{"formula": "ordered NiSb0.5P0.5", "sg": "P-6m2", "xc": "r²SCAN+rVV10", "volume per atom [A^3/atom]": 14.7}
{"formula": "Tc3La2O9", "sg": "Imma", "xc": "HSE06", "calculated bandgap energy [eV]": 2.55}
{"formula": "ordered Cs0.75Na0.25Au", "sg": "I-43m", "xc": "r²SCAN", "density [g cm⁻³]": 6.80, "signed distance to the hull of all other phases (positive above) [meV/atom]": 107, "atomization energy per atom [eV per atom]": 2.35}
{"formula": "Tl3Mn4As4", "sg": "I4/mmm", "xc": "r²SCAN", "largest atomic magnetic moment [μ_B]": 3.84, "magnetic polarization J [T]": 0.00, "absolute value of the spin polarization at E_F [%]": 0.00, "energy advantage of parallel spin alignment over the best alternative arrangement [meV per magnetic atom]": -275}
{"formula": "Ba4Bi2O9", "sg": "P21/c", "xc": "r²SCAN", "volume per atom [A^3/atom]": 17.4}
{"formula": "CuGeSbS4", "sg": "R3c", "xc": "optB86b-vdW", "volume per atom [A^3/atom]": 24.6}
{"formula": "BeLiSbO4", "sg": "Pnma", "xc": "r²SCAN+rVV10", "shear elastic modulus [GPa]": 111, "Young's modulus (Y) [GPa]": 268}
{"formula": "MnP", "sg": "P6_3/mmc", "xc": "r²SCAN", "shear elastic modulus [GPa]": 58, "Young's modulus (Y) [GPa]": 137}
{"formula": "AuSbO2", "sg": "Cc", "xc": "r²SCAN+rVV10", "total magnetic moment per atom [μ_B/atom]": 0.00}
{"formula": "Rh6FeCu5O13", "sg": "Pmn2_1", "xc": "r²SCAN+U", "total magnetic moment per atom [μ_B/atom]": 0.00}
{"formula": "HfBiCl7", "sg": "Pmc2_1", "case": "(2 1 1) surface", "xc": "r²SCAN+rVV10", "surface formation energy [J/m²]": 0.18}
{"formula": "Ru3Ga2FeO12", "sg": "Cmm2", "xc": "HSE06", "calculated minimum direct band gap [eV]": 0.88, "density [g cm⁻³]": 6.36, "signed distance to the hull of all other phases (positive above) [meV/atom]": 106}